Simulation summary

| compound | symmetry | case | method | remark | average electron effective mass [m0] |
|---|---|---|---|---|---|
| HgZnSSe | P63mc | - | SCAN | - | 0.06 |
| C2N2Te2 | P212121 | - | rev-vdW-DF2 | - | 1.68 |
| PbCd2ZnSe4 | Pm | - | r2SCAN | - | 0.18 |
| TaNbI6Br2 | C2 | -0.75% strain applied along the [010] axis | SG4 | doubtful: the gap is so narrow that the bands may be inverted | 1.41 |